First-principles data

| compound | case | theory | remark | result |
|---|---|---|---|---|
| gaseous PF4 | name: phosphorus tetrafluoride | ωB97M-V//ωB97X-D3(BJ) | - | weight of F-centered 2p orbitals in the vertical-ionization hole orbital 37 %; weight of P-centered 3s orbitals in the vertical-ionization hole orbital 31 %; weight of P-centered 3p orbitals in the vertical-ionization hole orbital 26 %; weight of the vertical-ionisation hole orbital outside the span of the occupied free-atom shells 5 %; r_rms of the orbital vacated on vertical ionisation 1.4 Å |
| low-cristobalite SiO2(101) with surface fluorine at an areal density of 4.9 nm⁻² | surface Si atom (bonded to 4 O; 2.4 Å below the surface's top heavy atom; one of 4 alike) | r²SCAN ΔSCF on r²SCAN+rVV10 geometries | its lab check passed, but had no case like this | vacuum-referenced Si 2p3/2 core-level binding energy calibrated against one experimental peak 109.81 eV; Si 2p3/2 BE shift from the substrate signal 0.03 eV; initial-state term of ΔE_B(Si 2p3/2) relative to the substrate line 0.00 eV; final-state contribution to the Si 2p3/2 core-level shift relative to the substrate peak 0.03 eV |
| dissociative electron attachment to gas-phase SnO(OH) yielding Sn(OH)⁻ + O | - | CCSD(T)//ωB97X-D3(BJ) | not checked against measurements | thermochemical threshold at 0 K 2.63 eV |
| aq. HO2⁻ oxidation of SiH2(OH)-SiH2OH (Si-Si bond, Si cluster model) | 3 further explicit waters, etchant at 1 mol/L, multistep oxidation | r²SCAN-D4/SMD//B3LYP-D4 | this method missed its lab check | ΔG of the reactant complex vs. separated reactants (25 °C) -25.8 kJ/mol; Gibbs free energy of the first transition state (Si-O bond formation) relative to the separated reactants at 25 °C 4.9 kJ/mol; ΔG_IM relative to the sum of the isolated reactants (adduct intermediate, T = 25 °C) -13.0 kJ/mol; relative Gibbs energy of TS2 at 25 °C (forming Si-O, breaking Si-Si and O-O, transferring H, separated reactants = 0) -19.7 kJ/mol; G(product complex) − G(separated reactants) at 25 °C -587.7 kJ/mol |